Calculated properties

YNi3Si3 (space group I4/mmm) by r2SCAN => computed band gap 0.00 eV
Mg6MnCrO8 (space group P4/mmm) by HSE06 => computed band gap 0.00 eV
CoOs(NH3)6(SCN)6 (space group P-1) by HSE06 => computed band gap 1.45 eV
NaPrS2 (space group R-3m) by r2SCAN (remark: 4f levels left out) => computed band gap 2.51 eV
C12H13FO4 (space group P21) by HSE06 => computed band gap 4.50 eV
Co3W(PO4)6 (space group P1) by HSE06 => computed band gap 0.39 eV
TlPu2I6 (space group P-31m) by r2SCAN+U => computed band gap 0.20 eV
AgAu7Ga2 (space group I4/mmm) by r2SCAN => computed band gap 0.00 eV